Computed values

Formula  Space group  Method  Average Ta-site bond length (10 nearest neighbors) [Å]
WTaGeSi3  Cm  DFT (r2SCAN)  2.692